Calculated properties

4H-silicon carbide, H–Al defect pair ($\mathrm{H_{i}}$–$\mathrm{Al_{Si}}$), at the k site of Si, total magnetic moment 1 μ_B for q = -1 and 0 μ_B for q = -2
functional: HSE06 + one-dimensional multiphonon theory
remark: one charge is never the lowest (negative U); the pair isn't bound at some charges; from an extrapolated curve; other routes probably dominate; such values missed their lab check badly, and real capture can be far faster
direct nonradiative multiphonon hole capture cross section at T = 300 K, initial charge state -2: 1e-17 cm²
direct nonradiative multiphonon hole capture cross section at T = 150 K, initial charge state -2: 1.6e-17 cm²
direct nonradiative multiphonon hole capture cross section at T = 450 K, initial charge state -2: 1.1e-17 cm²
nonradiative hole capture coefficient at 300 K, direct multiphonon emission, for a centre initially in charge state -2: 9.2e-11 cm³/s
thermal activation energy of σ$_p$ near 300 K, hole capture by the defect in charge state -2: 0.00 eV

2H-aluminum nitride, antisite Al on the N sublattice, overall spin moment 2 μB when the defect charge is +2, 3 μB when it is +1
functional: DD-r²SCAN + one-dimensional multiphonon theory with HSE06 coupling
remark: other routes probably dominate; such values missed their lab check badly, and real capture can be far faster
direct multiphonon-emission cross section for conduction-band electron capture at 300 K, q = +2: 6.3e-24 cm²

beta-gallium oxide (space group C2/m), vacancy–N defect pair ($\mathrm{V_{Ga}}$–$\mathrm{N_{O}}$), Ga site: 4-fold O coordination, mean distance 1.84 Å, O site: 3-fold Ga coordination, mean distance 1.87 Å, net moment 1 μB (q = -1) and 0 μB (q = -2), metastable geometry for q = -2
functional: r²SCAN + one-dimensional multiphonon theory with HSE06 coupling
remark: one charge is never the lowest (negative U); a lower electronic state was found; the host also self-traps holes; from an extrapolated curve; other routes probably dominate; such values missed their lab check badly, and real capture can be far faster
direct nonradiative multiphonon hole capture cross section at T = 300 K, initial charge state -2: 8e-18 cm²

monoclinic zirconia, Au at the Zr position, net magnetization 1 μB (q = -2), 0 μB (q = -3), metastable geometry for q = -3
functional: HSE06 + one-dimensional multiphonon theory
remark: the host also self-traps holes; from an extrapolated curve; other routes probably dominate; such values missed their lab check badly, and real capture can be far faster
direct nonradiative multiphonon hole capture cross section at T = 300 K, initial charge state -3: 2.6e-23 cm²
direct nonradiative multiphonon hole capture cross section at T = 450 K, initial charge state -3: 6.4e-22 cm²
nonradiative hole capture coefficient at 300 K, direct multiphonon emission, for a centre initially in charge state -3: 1.7e-16 cm³/s
thermal activation energy of σ$_p$ near 300 K, hole capture by the defect in charge state -3: 0.18 eV

alpha-quartz silica (space group P3$_2$21), Na–Ge defect pair ($\mathrm{Na_{i}}$–$\mathrm{Ge_{Si}}$), net magnetization 1 μB (q = 0), 0 μB (q = -1), metastable geometry for q = -1
functional: DD-r²SCAN + one-dimensional multiphonon theory with HSE06 coupling
remark: one charge is never the lowest (negative U); such values missed their lab check badly, and real capture can be far faster
direct multiphonon-emission cross section for conduction-band electron capture at 300 K, q = 0: 4.1e-16 cm²

β-silicon nitride (space group P6$_3$/m), H–Al defect pair ($\mathrm{H_{i}}$–$\mathrm{Al_{Si}}$), net magnetization 0 μB (q = 0), 1 μB (q = -1), metastable geometry for q = 0
functional: DD-r²SCAN + one-dimensional multiphonon theory with HSE06 coupling
remark: a lower electronic state was found; one charge is never the lowest (negative U); one vibration describes it poorly; from an extrapolated curve; such values missed their lab check badly, and real capture can be far faster
direct multiphonon-emission cross section for conduction-band electron capture at 300 K, q = 0: 1.4e-15 cm²

bixbyite indium oxide (space group Ia$\bar{3}$), Se at the O position, net magnetization 1 μB (q = +3), 0 μB (q = +2), metastable geometry for q = +2
functional: HISS + one-dimensional multiphonon theory with HSE06 coupling
remark: it has rearranged away from the named sites; one charge is never the lowest (negative U); other routes probably dominate; such values missed their lab check badly, and real capture can be far faster
direct multiphonon-emission cross section for conduction-band electron capture at 300 K, q = +3: 1.2e-15 cm²

rutile TiO2 (space group P42/mnm), Cu on Ti's site, net spin 4 μB at charge +1 and 3 μB at charge 0
functional: DD-r²SCAN + one-dimensional multiphonon theory with HSE06 coupling
remark: the same atoms are lower as another defect; depends on the cell's size; the host also self-traps holes; from an extrapolated curve; such values missed their lab check badly, and real capture can be far faster
direct nonradiative multiphonon hole capture cross section at T = 300 K, initial charge state 0: 9.5e-16 cm²